Simulation summary

Crystal & Space group & System & Functional & Remark & Result \\
\hline
borophosphosilicate glass with three B and two P to 14 Si (modelled as Si28B6P4O75) & - & one HCl molecule, at one cell's lowest site, centred 3.12 Å from the nearest atom of the undisturbed glass, closest contact H to O 1.72 Å & r2SCAN on r2SCAN+rVV10 geometries & not checked against measurements; the glass is a bond-switching model; for the intact gas, which may also react with the glass & solution energy (from the free gas, negative if bound) -0.33 eV \\
an extra Ru atom in amorphous MgSiO3 & - & charge 0, mean over cells' lowest sites & HSE06 on r2SCAN geometries & not checked against measurements; a learned potential made the glass; the glass settled further in some cells & solution energy (against a free Ru atom) -1.41 eV \\
CuAl2 & I4/mcm & Si on Al's site & PBEsol on r2SCAN geometries & not checked against measurements & solution energy (against bulk Si and bulk Al) 0.26 eV \\
organosilicate glass (SiCOH) with CH3/Si = 1/3 (Si₃₀C₁₀O₅₅H₃₀ model) & - & one CO2 molecule, energetically preferred site in one glass model, centered 2.87 Å from the nearest atom of the unperturbed network, closest approach O–H at 2.83 Å & rev-vdW-DF2 on r2SCAN+rVV10 geometries & not checked against measurements; the glass is a bond-switching model & solution energy (from the free gas, negative if bound) -0.35 eV \\
Co atom inserted into amorphous Si₂N₂O & - & -1 charge state, Fermi level at the middle of the gap, averaged over supercells using the most stable site in each & DD-PBE0 on r2SCAN geometries & not checked against measurements; a learned potential made the glass; the guest binds to a flaw of the glass in some cells; the glass settled further in some cells; this method may prefer other sites & solution energy (against a free Co atom) -0.64 eV \\
hexagonal niobium(III) nitride & No. 187 & Cu_Nb center, chemical-potential range limited by precipitation of the pure elements or by vacancies forming spontaneously, without other compounds as competing phases & PBEsol on r2SCAN geometries & not checked against measurements & solution energy (Nb-rich, Cu from bulk Cu) 3.99 eV; solution energy (N-rich, Cu from bulk Cu) 1.33 eV \\
an extra Ga atom in amorphous silicon oxycarbide with 9% C and no H & - & charge 0, mean over cells' lowest sites & HSE06 on r2SCAN geometries & not checked against measurements; the glass is a bond-switching model & solution energy (against a free Ga atom) -1.05 eV \\
Al atom inserted into amorphous WSi₂ & - & inserted into the largest voids, then relaxed, average over sites & r2SCAN & not checked against measurements; a learned potential made the glass & solution energy (against bulk Al) -0.19 eV \\
hydrogenated amorphous carbon with 36 atomic percent hydrogen (simulated as C₉₆H₅₄) & - & one NH3 molecule, most favorable site in one cell, center to nearest glass atom 2.67 Å before insertion, shortest contact after insertion 2.36 Å for H–H & r2SCAN+rVV10 & not checked against measurements; the glass is a bond-switching model; for the intact gas, which may also react with the glass & solution energy (from the free gas, negative if bound) -0.48 eV; zero-point correction to the solution energy 0.04 eV \\
an extra Ru atom in organosilicate glass (SiCOH) with two methyl groups to three Si & - & charge 0, mean over cells' lowest sites & PBEsol on r2SCAN geometries & not checked against measurements; the glass is a bond-switching model & solution energy (against bulk Ru) 4.32 eV; solution energy (against a free Ru atom) -3.45 eV \\
Ti atom inserted into amorphous NbN & - & inserted into the largest voids, then relaxed, average over sites & RPBE on r2SCAN geometries & not checked against measurements; a learned potential made the glass; the glass settled further at some sites & solution energy (against bulk Ti) -1.13 eV \\
an extra Ru atom in hydrogenated amorphous silicon nitride (SiN:H) with 20% H & - & charge +3, Fermi level at mid-gap, mean over cells' lowest sites & PBEsol on r2SCAN geometries & not checked against measurements; the glass is a bond-switching model; charge or spin leaves the guest in some cells; an electronic state is unsure; the guest binds to a flaw of the glass in some cells & solution energy (against bulk Ru) 6.27 eV; solution energy (against a free Ru atom) -1.50 eV \\
an extra Sn atom in amorphous SiOₓ with x = 1.5 & - & charge +1, Fermi level at mid-gap, mean over cells' lowest sites & HSE06 on r2SCAN geometries & not checked against measurements; the glass is a bond-switching model & solution energy (against a free Sn atom) -0.20 eV \\
tetragonal TiAlN₂ & No. 141 & Co_N center, atomically ordered alloy & PBEsol on r2SCAN geometries & not checked against measurements & solution energy (against bulk Co and N2) 7.13 eV \\
an extra Mo atom in amorphous Ru37Ta37N26 & - & relaxed from the largest voids, mean over sites & PBEsol on r2SCAN geometries & not checked against measurements; a learned potential made the glass & solution energy (against bulk Mo) 0.86 eV \\
hydrogenated amorphous silicon-carbon alloy (a-SiC:H) with 42 at.% H (model composition Si₄₀C₄₄H₆₀) & - & one H2O molecule, most favorable site in one cell, center to nearest glass atom 2.37 Å before insertion, shortest contact after insertion 1.56 Å for H–H & PBE0-D3(BJ) on r2SCAN+rVV10 geometries & not checked against measurements; the glass is a bond-switching model & solution energy (from the free gas, negative if bound) -0.45 eV \\